The (100) surface of Ir8Co (I4/mmm) (4.0 Å film) was studied in HSE06, where its near-Fermi-level density of states (DOS, window half-width ≈ 0.2 eV) equals 0.535 states/eV per atom, its degree of spin polarisation around E_F equals 3.49 % and its highest spin moment of any atom equals 2.346 μ_B.
ScCo4Sn2Ge4 (#121) was studied in PBEsol, where its ΔH_f equals -0.36 eV atom⁻¹.
A niobium substitutional on molybdenum (Nb_Mo) (site 1 of 4) in Mo3RuN4 (#187) (Nb doping level: 16.7%) was studied in PBEsol (remark: doubtful: a reported test of magnetic order or of stability may not show what is said of it), where its near-Fermi-level density of states (DOS, window half-width ≈ 0.4 eV) equals 0.564 states/eV per atom.
A neutral sulfur-on-tellurium antisite defect (S_Te) (site 1 of 2) in Zn4SSeTe2 (#160) (relative to the pure elements, supercell of 32 atoms) was studied in vdW-DF3-opt1 (remark: doubtful: it includes the strain energy of another functional's geometry), where its defect formation enthalpy ΔH_f equals -0.78 eV.